Computed values

rev-vdW-DF2 run on As1 Cl1 Ge2 S2 Sn2 [Pm] finished: energy of mixing ΔE_mix (reference states: Sn4AsS2Cl and Ge4AsS2Cl, both in space group Pm) = 1.465 meV per atom, hole conductivity effective mass (directional harmonic mean) = 0.526 mₑ